Formula & Functional & Result \\
\hline
Zn$_x$Cd$_{1-x}$Se (x = 0.6875)–Zn$_x$Mg$_{1-x}$Se (x = 0.0625) heterointerface (substrate: Zn$_{0.75}$Cd$_{0.25}$Se(001)) & HSE06 with spin–orbit coupling & barrier height for electrons going from Zn$_{0.6875}$Cd$_{0.3125}$Se to Zn$_{0.0625}$Mg$_{0.9375}$Se 0.680 eV; barrier height for holes going from Zn$_{0.6875}$Cd$_{0.3125}$Se to Zn$_{0.0625}$Mg$_{0.9375}$Se 0.818 eV; computed energy gap of Zn$_{0.6875}$Cd$_{0.3125}$Se 1.91 eV; computed energy gap of Zn$_{0.0625}$Mg$_{0.9375}$Se 3.41 eV \\
GaAs$_{1-x}$P$_x$ (x = 0.0625)–Al$_{0.125}$Ga$_{0.875}$As$_{0.875}$P$_{0.125}$ heterointerface (substrate: GaAs(001)) & HSE06 with spin–orbit coupling & barrier height for electrons going from GaAs$_{0.9375}$P$_{0.0625}$ to Al$_{0.125}$Ga$_{0.875}$As$_{0.875}$P$_{0.125}$ 0.0950 eV; barrier height for holes going from GaAs$_{0.9375}$P$_{0.0625}$ to Al$_{0.125}$Ga$_{0.875}$As$_{0.875}$P$_{0.125}$ 0.0895 eV; computed energy gap of GaAs$_{0.9375}$P$_{0.0625}$ 1.35 eV; computed energy gap of Al$_{0.125}$Ga$_{0.875}$As$_{0.875}$P$_{0.125}$ 1.54 eV \\
InP–In$_x$Al$_{1-x}$As (x = 0.5625) heterointerface (substrate: In$_{0.5625}$Al$_{0.4375}$As(001)) & HSE06 with spin–orbit coupling & barrier height for electrons going from InP to In$_{0.5625}$Al$_{0.4375}$As 0.138 eV; barrier height for holes going from InP to In$_{0.5625}$Al$_{0.4375}$As -0.206 eV; computed energy gap of InP 1.35 eV; computed energy gap of In$_{0.5625}$Al$_{0.4375}$As 1.29 eV \\
In$_x$Al$_{1-x}$As (x = 0.125)–GaAs heterointerface (substrate: GaAs(001)) & HSE06 with spin–orbit coupling & barrier height for electrons going from In$_{0.125}$Al$_{0.875}$As to GaAs -0.135 eV; barrier height for holes going from In$_{0.125}$Al$_{0.875}$As to GaAs -0.430 eV; computed energy gap of In$_{0.125}$Al$_{0.875}$As 1.87 eV; computed energy gap of GaAs 1.30 eV \\
AlP$_{1-x}$Sb$_x$ (x = 0.6875)–In$_x$Al$_{1-x}$P (x = 0.9375) heterointerface (substrate: InP(110)) & HSE06 with spin–orbit coupling & barrier height for electrons going from AlP$_{0.3125}$Sb$_{0.6875}$ to In$_{0.9375}$Al$_{0.0625}$P -0.407 eV; barrier height for holes going from AlP$_{0.3125}$Sb$_{0.6875}$ to In$_{0.9375}$Al$_{0.0625}$P 0.608 eV; computed energy gap of AlP$_{0.3125}$Sb$_{0.6875}$ 1.27 eV; computed energy gap of In$_{0.9375}$Al$_{0.0625}$P 1.47 eV \\
In0.875Ga0.125P/GaAs on GaAs(001) & HSE06 with spin–orbit coupling & barrier height for electrons going from In$_{0.875}$Ga$_{0.125}$P to GaAs 0.134 eV; barrier height for holes going from In$_{0.875}$Ga$_{0.125}$P to GaAs -0.322 eV; computed energy gap of In$_{0.875}$Ga$_{0.125}$P 1.49 eV; computed energy gap of GaAs 1.30 eV \\
In$_x$Ga$_{1-x}$As (x = 0.8125)–In$_{0.4375}$Al$_{0.1875}$Ga$_{0.375}$As$_{0.6875}$Sb$_{0.3125}$ heterointerface (substrate: InP(001)) & HSE06 with spin–orbit coupling & barrier height for electrons going from In$_{0.8125}$Ga$_{0.1875}$As to In$_{0.4375}$Al$_{0.1875}$Ga$_{0.375}$As$_{0.6875}$Sb$_{0.3125}$ 0.476 eV; barrier height for holes going from In$_{0.8125}$Ga$_{0.1875}$As to In$_{0.4375}$Al$_{0.1875}$Ga$_{0.375}$As$_{0.6875}$Sb$_{0.3125}$ -0.182 eV; computed energy gap of In$_{0.8125}$Ga$_{0.1875}$As 0.421 eV; computed energy gap of In$_{0.4375}$Al$_{0.1875}$Ga$_{0.375}$As$_{0.6875}$Sb$_{0.3125}$ 0.715 eV \\
In0.625Al0.125Ga0.25Sb/InSb on InSb(001) & HSE06 with spin–orbit coupling & barrier height for electrons going from In$_{0.625}$Al$_{0.125}$Ga$_{0.25}$Sb to InSb -0.0240 eV; barrier height for holes going from In$_{0.625}$Al$_{0.125}$Ga$_{0.25}$Sb to InSb 0.0488 eV; computed energy gap of In$_{0.625}$Al$_{0.125}$Ga$_{0.25}$Sb 0.0523 eV; computed energy gap of InSb 0.0771 eV \\
β-Al$_x$In$_{1-x}$GaO$_3$ (x = 0.75)–β-Al$_{0.5}$In$_{0.25}$Ga$_{1.25}$O$_3$ heterointerface (substrate: β-Ga$_2$O$_3$($\bar{2}$01)) & a dielectric-dependent hybrid with spin–orbit coupling & barrier height for electrons going from β-Al$_{0.75}$In$_{0.25}$GaO$_3$ to β-Al$_{0.5}$In$_{0.25}$Ga$_{1.25}$O$_3$ -0.241 eV; computed energy gap of β-Al$_{0.75}$In$_{0.25}$GaO$_3$ 5.53 eV; computed energy gap of β-Al$_{0.5}$In$_{0.25}$Ga$_{1.25}$O$_3$ 5.18 eV \\
Si/Ge0.9375Sn0.0625 on Si0.6875Ge0.3125(001) & HSE06 with spin–orbit coupling & barrier height for electrons going from Si to Ge$_{0.9375}$Sn$_{0.0625}$ 0.541 eV; barrier height for holes going from Si to Ge$_{0.9375}$Sn$_{0.0625}$ -1.04 eV; computed energy gap of Si 0.918 eV; computed energy gap of Ge$_{0.9375}$Sn$_{0.0625}$ 0.423 eV \\
In$_x$Al$_{1-x}$As (x = 0.625)–In$_x$Ga$_{1-x}$Sb (x = 0.375) heterointerface (substrate: InAs(001)) & HSE06 with spin–orbit coupling & barrier height for electrons going from In$_{0.625}$Al$_{0.375}$As to In$_{0.375}$Ga$_{0.625}$Sb 0.320 eV; barrier height for holes going from In$_{0.625}$Al$_{0.375}$As to In$_{0.375}$Ga$_{0.625}$Sb -0.820 eV; computed energy gap of In$_{0.625}$Al$_{0.375}$As 0.845 eV; computed energy gap of In$_{0.375}$Ga$_{0.625}$Sb 0.345 eV \\
GaAs–In$_{0.75}$Al$_{0.25}$As$_{0.0625}$P$_{0.9375}$ heterointerface (substrate: GaAs(001)) & HSE06 with spin–orbit coupling & barrier height for electrons going from GaAs to In$_{0.75}$Al$_{0.25}$As$_{0.0625}$P$_{0.9375}$ 0.169 eV; barrier height for holes going from GaAs to In$_{0.75}$Al$_{0.25}$As$_{0.0625}$P$_{0.9375}$ 0.450 eV; computed energy gap of GaAs 1.30 eV; computed energy gap of In$_{0.75}$Al$_{0.25}$As$_{0.0625}$P$_{0.9375}$ 1.92 eV \\